Simulation summary

At the LAK on r2SCAN geometries level, an O atom (bonded to 2 Ga and 1 Zn at 1.84 to 1.95 Å) in amorphous InGaZnO4 of low density (5.24 g/cm³) (defect-free, quenched sample 4) (remark: such values missed their lab check; a learned potential made the glass) shows a ¹⁷O quadrupole coupling C_Q (eQV_zz/h) of 5.30 MHz.